Simulation summary

BeCdSe2(010) (Pna21) by r²SCAN+rVV10 → ionisation energy 6.1 eV
BaKBO3(001) (C2/m) by r2SCAN → ionisation energy 3.2 eV
Ag4SO4Te(100) (P213) by r2SCAN → ionisation energy 6.2 eV
ilmenite-type MgSnO3 (R-3), (0001) surface by r2SCAN → ionisation energy 6.2 eV